Computed values

- Cu2NaKRb2As2 in No. 6: DFT (PBEsol) D_calc 3.844 g/cc, average distance from each atom to its closest neighbor 2.822 Å, lattice parameter a 6.279 Å, lattice parameter b 5.739 Å, c-axis length 6.325 Å, β (conventional cell) 104.9 °
- NaAgTeI6 in R3: HSE06+D3 D_calc 4.915 g/cc, average distance from each atom to its closest neighbor 2.971 Å, lattice parameter a 7.579 Å, c-axis length 20.78 Å, average bond length from Ag to its 6 closest atoms 3.089 Å, average bond length from Na to its 6 closest atoms 3.178 Å
- In2Ag4SbAsSe8 in No. 8: HSE06 hybrid DFT D_calc 5.468 g/cc, average distance from each atom to its closest neighbor 2.565 Å, lattice parameter a 13.17 Å, lattice parameter b 8.262 Å, c-axis length 8.313 Å, β (conventional cell) 90.65 °
- PdCo5V4 in No. 8: DFT (PBEsol) D_calc 8.703 g/cc, average distance from each atom to its closest neighbor 2.390 Å, lattice parameter a 8.804 Å, lattice parameter b 8.171 Å, c-axis length 6.719 Å, β (conventional cell) 107.2 °
- Mo2MgCaO8 in No. 89: HSE06 hybrid DFT D_calc 4.487 g/cc, average distance from each atom to its closest neighbor 1.874 Å, lattice parameter a 5.411 Å, c-axis length 4.856 Å, average bond length from Ca to its 8 closest atoms 2.409 Å, average bond length from Mg to its 8 closest atoms 2.331 Å
- In4Al4N2As5P in Cm: r2SCAN meta-GGA D_calc 4.840 g/cc, average distance from each atom to its closest neighbor 2.255 Å, lattice parameter a 13.48 Å, lattice parameter b 7.977 Å, c-axis length 7.829 Å, β (conventional cell) 125.3 °
- Bi3Ca4SbSe8F4 in No. 107: r2SCAN+D3(BJ) D_calc 5.775 g/cc, average distance from each atom to its closest neighbor 2.575 Å, lattice parameter a 5.682 Å, c-axis length 28.80 Å, average bond length from Bi to its 5 closest atoms 2.845 Å, average bond length from Sb to its 5 closest atoms 2.819 Å
- Sn2SiSe3S in No. 8: HSE06 hybrid DFT D_calc 4.068 g/cc, average distance from each atom to its closest neighbor 2.346 Å, lattice parameter a 10.10 Å, lattice parameter b 7.814 Å, c-axis length 6.273 Å, β (conventional cell) 118.2 °